Calculated properties

formula & system & functional & remark & reactive adsorption energy from the gas (negative if exothermic) [eV] \\
\hline
SF$_{4}$/a-Al$_{2}$O$_{3}$ with 7.2 surface OH groups per nm² & coverage 0.90 per nm², reacted: split into SOF2 (with O from the surface, unbound), HF (with H from the surface, unbound) and F (on Al), 2 S-F bonds opened & rev-vdW-DF2//r2SCAN+rVV10 & not checked against measurements; one small patch, and a learned potential made the glass; the surface is metastable, as it has a lower form; other products may be lower & -2.72 \\
PCl$_{3}$ adsorption complex on clean W(110) & coverage 0.88 per nm², reacted: split into P (on W) and 3 × Cl (on W), 3 P-Cl bonds opened & r2SCAN+rVV10 & this method missed its lab check; other products may be lower & -9.00 \\
atomic O adsorbed on GaN(0001), with H on three in four of the top Ga atoms & coverage 0.95 per nm², reacted: OH (with H from the surface, on Ga) & rev-vdW-DF2//r2SCAN+rVV10 & not checked against measurements; the slab has an unscreened polarization field; other products may be lower & -5.90 \\
GaCl3 adsorbed on bare Co(0001) & coverage 1.19 per nm², reacted: split into GaCl (on Co) and 2 × Cl (on Co), 2 Ga-Cl bonds opened & vdW-DF2 & the same calculation in r2SCAN+rVV10 missed its lab check; counts from the monomer, though the vapour can be largely dimers; other products may be lower & -2.35 \\
SiMe2Cl2 adsorbed on bare Cu(111) & coverage 1.14 per nm², reacted: split into SiC2H6Cl (on Cu) and Cl (on Cu), 1 Si-Cl bond opened & r2SCAN+rVV10 & this method missed its lab check; other products may be lower & -1.21 \\
EtSH adsorbed on bare Mo(110) & coverage 0.89 per nm², reacted: split into C2H5S (on Mo) and H (on Mo), 1 S-H bond opened & r2SCAN+rVV10 & this method missed its lab check; other products may be lower & -3.67 \\
BH3 adsorbed on Si(100)-(2×1), with one Cl on each dimer atom & coverage 0.85 per nm², reacted: its B on 2 Si, inserted into a surface bond, and in the surface 1 Si-Si bond opened & HSE06-D3//r2SCAN+rVV10 & not checked against measurements; counts from the monomer, though the vapour can be largely dimers; other products may be lower & -0.57 \\
CF$_{3}$ adsorption complex on Si$_{0.5}$Ge$_{0.5}$(100)-(2x1) at an hydrogen coverage of one atom per dimer atom & coverage 0.82 per nm², reacted: CHF3 (with H from the surface, unbound) & r2SCAN+rVV10 & not checked against measurements; one random arrangement of the alloy; other products may be lower & -1.65 \\
SF$_{6}$ adsorbed on TiN(111) terminated by a complete O layer on the sites of the next N layer & coverage 1.08 per nm², reacted: split into SF4 (on Ti) and 2 × F (on Ti), 2 S-F bonds opened & r2SCAN+rVV10 & not checked against measurements; an idealized termination; other products may be lower & -3.30 \\
AlCl₃/α-cristobalite SiO₂(101) with 4.9 OCH₃ nm⁻² & coverage 0.61 per nm², reacted: split into AlCl2 (on O) and CH3Cl (with CH3 from the surface, unbound), 1 Al-Cl bond opened & r2SCAN+rVV10 & not checked against measurements; counts from the monomer, though the vapour can be largely dimers; other products may be lower & -1.74 \\
O$_{2}$ adsorbed on Ru(0001) precovered with 1 ML H in fcc hollows & coverage 0.99 per nm², reacted: O2H (with H from the surface, on Ru) & RPBE & not checked against measurements; other products may be lower & -0.60 \\
SiI$_{4}$ on clean Ge(100)-p(2×2) with buckled dimers & coverage 0.78 per nm², reacted: split into SiI2 (on Ge) and 2 × I (on Ge), 2 I-Si bonds opened & ωB97M-V//r2SCAN+rVV10 & the same calculation in r2SCAN+rVV10 missed its lab check; other products may be lower & -3.16 \\
ZnMe2 adsorbed on bare β-Ga2O3(010) & coverage 0.73 per nm², reacted: split into ZnCH3 (on O) and CH3 (on Ga), 1 Zn-C bond opened & rev-vdW-DF2//r2SCAN+rVV10 & not checked against measurements; the surface is metastable, as it has a lower form; other products may be lower & -2.63 \\
GeCl4 adsorbed on bare Ir(111) & coverage 0.98 per nm², reacted: split into GeCl3 (on Ir) and Cl (on Ir), 1 Ge-Cl bond opened & rev-vdW-DF2 & the same calculation in r2SCAN+rVV10 missed its lab check; other products may be lower & -2.53 \\
HfCl$_{4}$ adsorbed at the hydroxylated (111) facet of bixbyite-structured Y$_{2}$O$_{3}$ bearing 3.1 bridging OH groups per nm² & coverage 0.52 per nm², reacted: split into HfCl3 (on O and Y) and Cl (on Y), 1 Hf-Cl bond opened & r2SCAN+rVV10 & not checked against measurements; other products may be lower & -5.45 \\
HF on the clean (001) surface of tetragonal β-Mo$_{2}$N-type W$_{2}$N & coverage 0.68 per nm², reacted: split into F (on W) and H (on W), 1 F-H bond opened & vdW-DF2 & the same calculation in r2SCAN+rVV10 missed its lab check; the clean slab has a lower form in this method; the surface is metastable, as it has a lower form; other products may be lower & -2.73 \\
PhSH adsorbed on hydroxylated monoclinic ZrO2(-111), with 4.5 bridging OH per nm² & coverage 0.75 per nm², reacted: split into C6H5S (on Zr) and H (on O), 1 S-H bond opened & rev-vdW-DF2//r2SCAN+rVV10 & not checked against measurements; other products may be lower & -1.32 \\
AlMe2Cl adsorbed on fluorinated wurtzite ZnO(10-10), with 11.9 F per nm² & coverage 0.75 per nm², reacted: split into AlC2H6 (on F, O and Zn) and Cl (on Zn), 1 Al-Cl bond opened & ωB97M-V//r2SCAN+rVV10 & not checked against measurements; counts from the monomer, though the vapour can be largely dimers; the surface is metastable, as it has a lower form; other products may be lower & -2.21 \\
BCl$_{3}$ adsorbed on a bare amorphous InGaZnO$_{4}$ slab & coverage 0.86 per nm², reacted: split into BCl2 (on O and Zn) and Cl (on Ga), 1 B-Cl bond opened & r2SCAN+rVV10 & not checked against measurements; one small patch, and a learned potential made the glass; other products may be lower & -3.30 \\
SiCl$_{4}$/a-HfO$_{2}$ with 6.7 surface OH groups per nm² & coverage 0.84 per nm², reacted: split into SiCl3 (on O) and Cl (on Hf), 1 Si-Cl bond opened & HSE06-D3//r2SCAN+rVV10 & not checked against measurements; one small patch, and a learned potential made the glass; other products may be lower & -2.26 \\
N2O adsorbed on bare C54-TiSi2(001) & coverage 0.64 per nm², reacted: split into N2 (on Ti) and O (on Si and Ti), 1 N-O bond opened & optB88-vdW & not checked against measurements; the thin slab distorts; the surface is metastable, as it has a lower form; other products may be lower & -5.41 \\
HCl adsorbed on zinc-blende ZnS(110), with one H2S for each top Zn, a third of them split into SH and H & coverage 0.82 per nm², reacted: split into Cl (on Zn) and H (on S), 1 Cl-H bond opened & r2SCAN+rVV10 & not checked against measurements; the surface is metastable, as it has a lower form; other products may be lower & -0.56 \\
atomic N adsorbed on bare rutile SnO2(110) & coverage 0.78 per nm², reacted: NO (with O from the surface, on Sn) & r2SCAN+rVV10 & not checked against measurements; depends on the slab's thickness; other products may be lower & -2.01 \\
H$_{2}$Se adsorbed on the clean Si-Co-Si-terminated CoSi$_{2}$(111) surface & coverage 0.91 per nm², reacted: split into SeH (on Co and Si) and H (on Co), 1 Se-H bond opened & r2SCAN+rVV10 & not checked against measurements; other products may be lower & -2.26 \\
BuPO3H2 adsorbed on bare β-Mo2N(001) & coverage 0.69 per nm², reacted: split into C4H10PO2 (on Mo) and OH (on Mo), 1 P-O bond opened & r2SCAN+rVV10 & this method missed its lab check; the surface is metastable, as it has a lower form; other products may be lower & -3.19 \\
RuCpEt(CO)2 adsorbed on amorphous Si3N4 with 4.3 NH2 and 4.3 NH per nm² & coverage 0.86 per nm², reacted: 1 of its C on 1 N, 1 of its O on 1 Si, inserted into a surface bond, and in the surface 1 Si-N bond opened & ωB97M-V//r2SCAN+rVV10 & not checked against measurements; one small patch, and a learned potential made the glass; the surface is metastable, as it has a lower form; other products may be lower & -0.98 \\
Zr(NMe2)4 adsorbed on hydroxylated anatase TiO2(001), with 4.7 terminal OH per nm² & coverage 0.78 per nm², reacted: ZrC8H26N4 (with H2 from the surface, on O) & r2SCAN+rVV10 & not checked against measurements; the real surface's reconstruction is left out; other products may be lower & -3.77 \\